crystal; case; theory; remark; largest adsorption-induced change in C-H bond length [angstrom]
CoCp(CO)2 adsorbed on bare NiSi(010), in the setting Pnma, whose b is the shortest axis; coverage 0.89 per nm², intact; r2SCAN+rVV10; "partly dissociated, with a bond stretched by over 18%; the thin slab distorts; the surface is metastable, as it has a lower form"; 0.020